| Compound | Space group | Functional | Result |
|---|---|---|---|
| LiNiAl2 | Fm-3m | DFT-r2SCAN | phonon-limited resistivity at 300 K along the best direction in r2SCAN 4.90 μΩ cm; ratio of the highest to the lowest resistivity by direction in r2SCAN 1.00; phonon-limited resistivity at 77 K by Ziman's formula in r2SCAN 0.43 μΩ cm; rise of the phonon-limited resistivity with temperature at 300 K in r2SCAN 0.414 % per K; Drude lifetime of the electrons at 300 K in r2SCAN 20.7 fs; plasma energy in r2SCAN 6.94 eV |
| PtGa | P213 | DFT-r2SCAN | phonon-limited resistivity at 300 K along the best direction in r2SCAN 28.29 μΩ cm; ratio of the highest to the lowest resistivity by direction in r2SCAN 1.00; phonon-limited resistivity at 77 K by Ziman's formula 5.50 μΩ cm; rise of the phonon-limited resistivity with temperature at 300 K in r2SCAN 0.349 % per K; Drude lifetime of the electrons at 300 K in r2SCAN 15.9 fs; plasma energy in r2SCAN 3.29 eV |
| Mo2B | I4/m | DFT-r2SCAN | phonon-limited resistivity at 300 K along the best direction in r2SCAN 27.42 μΩ cm; ratio of the highest to the lowest resistivity by direction in r2SCAN 1.19; phonon-limited resistivity at 77 K by Ziman's formula in r2SCAN 3.12 μΩ cm; rise of the phonon-limited resistivity with temperature at 300 K in r2SCAN 0.400 % per K; Drude lifetime of the electrons at 300 K in r2SCAN 6.1 fs; plasma energy in r2SCAN 5.10 eV |
| PdAs2 | Pa-3 | DFT-r2SCAN | phonon-limited resistivity at 300 K along the best direction in r2SCAN 24.96 μΩ cm; ratio of the highest to the lowest resistivity by direction in r2SCAN 1.00; phonon-limited resistivity at 77 K by Ziman's formula in r2SCAN 3.46 μΩ cm; rise of the phonon-limited resistivity with temperature at 300 K in r2SCAN 0.370 % per K; Drude lifetime of the electrons at 300 K in r2SCAN 50.8 fs; plasma energy in r2SCAN 1.96 eV |
| CaMg2 | P63/mmc | DFT-r2SCAN | phonon-limited resistivity at 300 K along the best direction in r2SCAN 11.28 μΩ cm; ratio of the highest to the lowest resistivity by direction in r2SCAN 1.12; phonon-limited resistivity at 77 K by Ziman's formula in r2SCAN 1.70 μΩ cm; rise of the phonon-limited resistivity with temperature at 300 K in r2SCAN 0.367 % per K; Drude lifetime of the electrons at 300 K in r2SCAN 22.4 fs; plasma energy in r2SCAN 4.24 eV |
| ordered CuIn1.5Al0.5 | P-4m2 | DFT-r2SCAN | phonon-limited resistivity at 300 K along the best direction in r2SCAN 5.37 μΩ cm; ratio of the highest to the lowest resistivity by direction in r2SCAN 1.09; phonon-limited resistivity at 77 K by Ziman's formula in r2SCAN 0.93 μΩ cm; rise of the phonon-limited resistivity with temperature at 300 K in r2SCAN 0.358 % per K; Drude lifetime of the electrons at 300 K in r2SCAN 14.0 fs; plasma energy in r2SCAN 7.95 eV |
| V3NiB5 | Cmcm | DFT-r2SCAN | phonon-limited resistivity at 300 K along the best direction in r2SCAN 19.54 μΩ cm |
| Na2Au | Fm-3m | DFT-r2SCAN | phonon-limited resistivity at 300 K along the best direction in r2SCAN 44.21 μΩ cm; ratio of the highest to the lowest resistivity by direction in r2SCAN 1.00; phonon-limited resistivity at 77 K by Ziman's formula in r2SCAN 10.23 μΩ cm; rise of the phonon-limited resistivity with temperature at 300 K in r2SCAN 0.339 % per K; Drude lifetime of the electrons at 300 K in r2SCAN 5.8 fs; plasma energy in r2SCAN 4.37 eV |
| RuOs3Si4 | Im-3m | DFT-r2SCAN | phonon-limited resistivity at 300 K along the best direction in r2SCAN 4.62 μΩ cm; ratio of the highest to the lowest resistivity by direction in r2SCAN 1.00; phonon-limited resistivity at 77 K by Ziman's formula in r2SCAN 0.71 μΩ cm; rise of the phonon-limited resistivity with temperature at 300 K in r2SCAN 0.375 % per K; Drude lifetime of the electrons at 300 K in r2SCAN 28.2 fs; plasma energy in r2SCAN 6.13 eV |
| LiCuSb | P4/nmm | DFT-r2SCAN | phonon-limited resistivity at 300 K along the best direction in r2SCAN 11.82 μΩ cm |
| PrCu2Al3 | P6/mmm | DFT-r2SCAN | phonon-limited resistivity at 300 K along the best direction in r2SCAN 18.10 μΩ cm; ratio of the highest to the lowest resistivity by direction in r2SCAN 1.03; phonon-limited resistivity at 77 K by Ziman's formula in r2SCAN 3.03 μΩ cm; rise of the phonon-limited resistivity with temperature at 300 K in r2SCAN 0.365 % per K; Drude lifetime of the electrons at 300 K 14.6 fs; plasma energy in r2SCAN 4.28 eV |
| TaNb2Sn | Ama2 | DFT-r2SCAN | phonon-limited resistivity at 300 K along the best direction in r2SCAN 151.03 μΩ cm; ratio of the highest to the lowest resistivity by direction in r2SCAN 1.18; phonon-limited resistivity at 77 K by Ziman's formula in r2SCAN 30.88 μΩ cm; rise of the phonon-limited resistivity with temperature at 300 K in r2SCAN 0.351 % per K; Drude lifetime of the electrons at 300 K in r2SCAN 2.5 fs; plasma energy in r2SCAN 3.46 eV |
| Sc3As2Te | P-3m1 | DFT-r2SCAN | phonon-limited resistivity at 300 K along the best direction in r2SCAN 14.78 μΩ cm; ratio of the highest to the lowest resistivity by direction in r2SCAN 3.60; phonon-limited resistivity at 77 K by Ziman's formula in r2SCAN 2.23 μΩ cm; rise of the phonon-limited resistivity with temperature at 300 K in r2SCAN 0.380 % per K; Drude lifetime of the electrons at 300 K in r2SCAN 24.3 fs; plasma energy in r2SCAN 3.22 eV |
| Ni2ZrAl | Fm-3m | DFT-r2SCAN | phonon-limited resistivity at 300 K along the best direction in r2SCAN 57.58 μΩ cm; ratio of the highest to the lowest resistivity by direction in r2SCAN 1.00; phonon-limited resistivity at 77 K by Ziman's formula in r2SCAN 12.10 μΩ cm; rise of the phonon-limited resistivity with temperature at 300 K in r2SCAN 0.345 % per K; Drude lifetime of the electrons at 300 K in r2SCAN 4.1 fs; plasma energy in r2SCAN 4.53 eV |
| Sc6ZrN7 | C2/m | DFT-r2SCAN | phonon-limited resistivity at 300 K along the best direction in r2SCAN 13.01 μΩ cm; ratio of the highest to the lowest resistivity by direction in r2SCAN 1.19; phonon-limited resistivity at 77 K by Ziman's formula in r2SCAN 0.38 μΩ cm; rise of the phonon-limited resistivity with temperature at 300 K 0.543 % per K; Drude lifetime of the electrons at 300 K in r2SCAN 23.5 fs; plasma energy in r2SCAN 3.89 eV |
| KHg2 | Imma | DFT-r2SCAN | phonon-limited resistivity at 300 K along the best direction in r2SCAN 47.70 μΩ cm; ratio of the highest to the lowest resistivity by direction in r2SCAN 1.41; phonon-limited resistivity at 77 K by Ziman's formula in r2SCAN 14.08 μΩ cm; rise of the phonon-limited resistivity with temperature at 300 K in r2SCAN 0.335 % per K; Drude lifetime of the electrons at 300 K in r2SCAN 4.7 fs; plasma energy in r2SCAN 4.28 eV |